Simulation summary

r²SCAN run on amorphous phase of InGaZnO₄ (3 K/ps quench), O atom (bonded to 1 In, 1 Ga and 1 Zn at 1.85 to 2.09 Å), no defects, quench #4 (remark: such values missed their lab check; a learned potential made the glass) finished: nuclear quadrupole coupling constant C_Q of ¹⁷O = 5.45 MHz, quadrupolar asymmetry parameter ηQ = 0.44